DFT results

HgMo6S8 (space group R-3), (11-23) surface; DFT (r2SCAN) (remark: perhaps lowered by a distortion); surface energy γ: 0.52 J/m²
Ca1 Ga1 Pd1 (space group Pnma); DFT (r2SCAN); ΔEf: -0.78 eV per atom
sodium selenate (space group Fddd); DFT (r2SCAN); energy gain upon hole self-trapping: 0.95 eV; self-trapped hole level depth: 2.51 eV
Na2 P2 Th1 (space group P-3m1); r²SCAN+rVV10; ΔEf: -1.03 eV per atom